Simulation summary

Crystal  Symmetry  Case  Theory  Phonon cutoff energy [meV]
BaAuSn₃  I4mm  -  PBEsol+SOC  21
ZrAl₄C₄  P3̄m1  -  r2SCAN  110
Ba₂PdPtIn₄  Amm2  -  r2SCAN  20
LuAgSi  P6̄2m  -  r2SCAN  38
V5B6  Cmmm  -  r2SCAN  120
Ca₂Ni₂Rh  Immm  -  r2SCAN  31
YNi₁₂B₆  R3̄m  -  r2SCAN  80
orthorhombic MgSiN2  Pna21  holes  PBEsol on HSE06 bands  129
RhSn  P2₁3  -  r2SCAN  27
YAl₂Si₂  P3̄m1  -  r2SCAN  48
hcp Re  -  -  r2SCAN  25
TaFeP  Pnma  -  PBEsol+SOC  56